Simulation summary

1. clean Mo(110) surface, reaction Al(iBu)3 → Al(iBu)2* + iBu* (Al(iBu)3 = triisobutylaluminium), supercell area 1.54 nm², p_gas = 10 Pa: transition-state theory on optB88-vdW//r²SCAN+rVV10 (remark: r2SCAN+rVV10 missed its lab check on sticking probabilities) log10 of the site-normalized net reaction rate in s⁻¹ at 150 °C, with competing channels neglected 4.3, log10 of the site-normalized net reaction rate in s⁻¹ at 250 °C, with competing channels neglected 4.2, log10 of the site-normalized net reaction rate in s⁻¹ at 350 °C, with competing channels neglected 4.2, log10 of the site-normalized net reaction rate in s⁻¹ at 450 °C, with competing channels neglected 4.1